First-principles data

BeZn2Te3 [P3m1, no. 156], at 1 GPa by PBEsol+U+D3(BJ)-ATM => lowest optical phonon at the zone centre (negative if imaginary) 36.45 cm⁻¹, mean electronic relative permittivity 8.280, long-wavelength refractive index (mean over directions) 2.878, birefringence (extraordinary less ordinary index) 0.025
LuSbSe [I4/mmm] by HISS (remark: doubtful: differences from other cells or methods may come from unequal k-meshes, smearings or other settings) => lowest optical phonon at the zone centre (negative if imaginary) -131.2 cm⁻¹
Sc3Ga2Al2N7 [R-3m, no. 166], on the lattice of Sc3In2Al2N7 by PET-OMat-S (machine-learned potential) => lowest optical phonon at the zone centre (negative if imaginary) -157.3 cm⁻¹
NbCo3Si4 [R3, no. 146] by MACE-MPA-0 (machine-learned potential) => lowest optical phonon at the zone centre (negative if imaginary) 144.0 cm⁻¹
La3AlO [Pm-3m, no. 221], +3.38% shear strain between [110] and [001] by PET-MAD-S 1.6 (machine-learned potential) => lowest optical phonon at the zone centre (negative if imaginary) 69.68 cm⁻¹
KRb4CuO2Se [P4/mmm, no. 123] by MACE-MPA-0 (machine-learned potential) => lowest optical phonon at the zone centre (negative if imaginary) 36.71 cm⁻¹
hexagonal close-packed Ru, +3% uniaxial strain along [0001] by EAM (force field) => lowest optical phonon at the zone centre (negative if imaginary) 186.6 cm⁻¹
CdY2Ag [P4/mmm, no. 123] by SG4 => lowest optical phonon at the zone centre (negative if imaginary) 79.23 cm⁻¹